Computed values

| Compound | Space group | Case | Theory | Remark | Result |
|---|---|---|---|---|---|
| Ti3Zn2N | P4132 | (221) surface | r²SCAN | on the TiZnN side of (221), next to Ti | r2SCAN H₂* dissociation barrier 0.09 eV; adsorption energy ΔE_ads of H₂ dissociated into neighboring fragments, calculated with r2SCAN -2.11 eV; r2SCAN transition-state energy for H₂ dissociation -0.27 eV |
| Al₂GeS (110) | I4̄2d | - | r²SCAN | on (110), nearest to Al and Ge | r2SCAN H₂* dissociation barrier 0.28 eV; r2SCAN activation energy for H₂ dissociation from the gas phase 0.219 eV; r2SCAN transition-state energy for H₂ dissociation 0.22 eV |
| Ta₃GaN (130) | Cmcm | - | r²SCAN | on (130), next to Ta | r2SCAN H₂* dissociation barrier 0.09 eV; r2SCAN transition-state energy for H₂ dissociation -0.34 eV |
| La2S3 | Pnma | (013) surface | r²SCAN | on (013), next to La and S | r2SCAN H₂* dissociation barrier 0.57 eV; r2SCAN activation energy for H₂ dissociation from the gas phase 0.468 eV; adsorption energy ΔE_ads of H₂ dissociated into neighboring fragments, calculated with r2SCAN -0.01 eV; r2SCAN transition-state energy for H₂ dissociation 0.47 eV |
| Sc3SbTe2 | Immm | (100) surface | r²SCAN | on the ScTe side of (100), next to Sc | r2SCAN H₂* dissociation barrier 0.01 eV; r2SCAN transition-state energy for H₂ dissociation -0.22 eV; adsorption energy ΔE_ads of H₂ dissociated into neighboring fragments, calculated with r2SCAN -0.90 eV |
| ZrSi2-type LuGe₂ (111) | - | - | r²SCAN | on (111), next to Ge and Lu | r2SCAN H₂* dissociation barrier 0.80 eV; r2SCAN activation energy for H₂ dissociation from the gas phase 0.585 eV; adsorption energy ΔE_ads of H₂ dissociated into neighboring fragments, calculated with r2SCAN 0.15 eV; r2SCAN transition-state energy for H₂ dissociation 0.58 eV |
| Ti₈C₄N₃ (001) | C2/m | - | r²SCAN | on the Ti4CN2 side of (001), next to Ti | r2SCAN H₂* dissociation barrier 0.27 eV; r2SCAN activation energy for H₂ dissociation from the gas phase 0.097 eV; adsorption energy ΔE_ads of H₂ dissociated into neighboring fragments, calculated with r2SCAN -0.93 eV; r2SCAN transition-state energy for H₂ dissociation 0.10 eV |
| Y₃PdSi₃ (201̄) | C2/m | - | r²SCAN | on (20−1), next to Si and Y | r2SCAN H₂* dissociation barrier 0.35 eV; r2SCAN activation energy for H₂ dissociation from the gas phase 0.135 eV; r2SCAN transition-state energy for H₂ dissociation 0.13 eV |
| ThMn12-type titanium beryllide (101) | - | - | r²SCAN | on the first side of (101), next to Be and Ti | r2SCAN H₂* dissociation barrier 0.27 eV; adsorption energy ΔE_ads of H₂ dissociated into neighboring fragments, calculated with r2SCAN -1.48 eV; r2SCAN transition-state energy for H₂ dissociation -0.24 eV |
| LaZn3As3 | Pnma | (100) surface | r²SCAN | on (100), next to As and Zn | r2SCAN H₂* dissociation barrier 1.00 eV; r2SCAN activation energy for H₂ dissociation from the gas phase 0.901 eV; adsorption energy ΔE_ads of H₂ dissociated into neighboring fragments, calculated with r2SCAN 0.49 eV; r2SCAN transition-state energy for H₂ dissociation 0.90 eV |
| Ho2Se3 | Fddd | (100) surface | r²SCAN | on (100), next to Ho and Se | r2SCAN H₂* dissociation barrier 1.53 eV; r2SCAN activation energy for H₂ dissociation from the gas phase 1.364 eV; adsorption energy ΔE_ads of H₂ dissociated into neighboring fragments, calculated with r2SCAN 0.86 eV; r2SCAN transition-state energy for H₂ dissociation 1.36 eV |
| Ti₂GeN (101̄0) | P6₃/mmc | - | r²SCAN | on (10−10), next to Ti | r2SCAN H₂* dissociation barrier 0.80 eV; r2SCAN activation energy for H₂ dissociation from the gas phase 0.59 eV; adsorption energy ΔE_ads of H₂ dissociated into neighboring fragments, calculated with r2SCAN 0.24 eV; r2SCAN transition-state energy for H₂ dissociation 0.59 eV |
| Ti₄SiN₃ (101̄0) | P6₃/mmc | - | r²SCAN | on (10−10), next to Ti | r2SCAN H₂* dissociation barrier 0.60 eV; r2SCAN activation energy for H₂ dissociation from the gas phase 0.27 eV; r2SCAN transition-state energy for H₂ dissociation 0.27 eV |
| wurtzite magnesium telluride (101̄0) | - | - | r²SCAN | on (10−10), next to Mg and Te | r2SCAN H₂* dissociation barrier 1.84 eV; r2SCAN activation energy for H₂ dissociation from the gas phase 1.749 eV; adsorption energy ΔE_ads of H₂ dissociated into neighboring fragments, calculated with r2SCAN 1.53 eV; r2SCAN transition-state energy for H₂ dissociation 1.75 eV |
| YNi₂Si₂ (103) | I4/mmm | - | r²SCAN | on (103), next to Ni | r2SCAN H₂* dissociation barrier 0.36 eV; r2SCAN transition-state energy for H₂ dissociation -0.01 eV |
| Sc4AsS3 | I4/mmm | (100) surface | r²SCAN | on (100), next to Sc | r2SCAN H₂* dissociation barrier 1.37 eV; r2SCAN activation energy for H₂ dissociation from the gas phase 1.2 eV; r2SCAN transition-state energy for H₂ dissociation 1.20 eV |
| La5InSe4 | I4/m | (310) surface | r²SCAN | on (310), next to In and La | r2SCAN H₂* dissociation barrier 0.69 eV; r2SCAN activation energy for H₂ dissociation from the gas phase 0.506 eV; adsorption energy ΔE_ads of H₂ dissociated into neighboring fragments, calculated with r2SCAN -0.23 eV; r2SCAN transition-state energy for H₂ dissociation 0.51 eV |
| La₃PI₃ (100) | I4₁32 | - | r²SCAN | on (100), next to La | r2SCAN H₂* dissociation barrier 0.58 eV; r2SCAN activation energy for H₂ dissociation from the gas phase 0.42 eV; adsorption energy ΔE_ads of H₂ dissociated into neighboring fragments, calculated with r2SCAN -0.75 eV; r2SCAN transition-state energy for H₂ dissociation 0.42 eV |
| Ruddlesden–Popper Sr₄V₃O₁₀ (001) | - | - | r²SCAN | on (001), next to O and Sr | r2SCAN H₂* dissociation barrier 0.30 eV; r2SCAN activation energy for H₂ dissociation from the gas phase 0.198 eV; adsorption energy ΔE_ads of H₂ dissociated into neighboring fragments, calculated with r2SCAN 0.17 eV; r2SCAN transition-state energy for H₂ dissociation 0.20 eV |
| antipovite (Cu₅O₂(PO₄)₂) | - | (001)-oriented surface | r²SCAN | on (001), next to Cu and O | r2SCAN H₂* dissociation barrier 0.97 eV; adsorption energy ΔE_ads of H₂ dissociated into neighboring fragments, calculated with r2SCAN 0.56 eV; r2SCAN transition-state energy for H₂ dissociation 0.85 eV |
| MnCo₂Ga₄ (112) | P4/mmm | - | r²SCAN | on (112), next to Co | r2SCAN H₂* dissociation barrier 0.03 eV; r2SCAN transition-state energy for H₂ dissociation -0.67 eV |
| Hf₂Zn (001) | I4/mmm | - | r²SCAN | on the Hf side of (001), next to Hf | r2SCAN H₂* dissociation barrier 0.18 eV; adsorption energy ΔE_ads of H₂ dissociated into neighboring fragments, calculated with r2SCAN -1.61 eV; r2SCAN transition-state energy for H₂ dissociation -0.25 eV |
| SrAg₄In₈ (100) | I4/mmm | - | r²SCAN | on the SrIn4 side of (100), next to In and Sr | r2SCAN H₂* dissociation barrier 1.05 eV; r2SCAN activation energy for H₂ dissociation from the gas phase 0.943 eV; adsorption energy ΔE_ads of H₂ dissociated into neighboring fragments, calculated with r2SCAN 0.78 eV; r2SCAN transition-state energy for H₂ dissociation 0.94 eV |
| Zr₈N₇ (221) | C2/m | - | r²SCAN | on (221), next to Zr | r2SCAN H₂* dissociation barrier 0.41 eV; r2SCAN activation energy for H₂ dissociation from the gas phase 0.2 eV; adsorption energy ΔE_ads of H₂ dissociated into neighboring fragments, calculated with r2SCAN -1.19 eV; r2SCAN transition-state energy for H₂ dissociation 0.20 eV |